CrGa2Sb2 (010) (No. 72), thickness t = 17.5 Å / LDA / E_vac − EF: 4.53 eV
RhIn4 (P4/mmm), (001) surface, 12.0 Å film / r2SCAN+rVV10 / E_vac − EF: 3.88 eV
ZrAuIn (11-20) (No. 194), thickness t = 9.6 Å / BLYP / E_vac − EF: 3.57 eV
CuGe2As3 (010) (No. 9), thickness t = 17.8 Å / HSEsol (remark: doubtful) / E_vac − EF: 4.74 eV
TaNiSi (R-3m), (11-20) surface, 7.7 Å film / PBEsol / E_vac − EF: 4.47 eV
CaAu2Al (11-20) (No. 166), thickness t = 6.7 Å / PBEsol / E_vac − EF: 3.19 eV
Ta5Sn (010) (No. 65), thickness t = 20.5 Å / r2SCAN+SOC / E_vac − EF: 4.98 eV
NiSn2 (010) (No. 62), thickness t = 8.0 Å / TM / E_vac − EF: 4.40 eV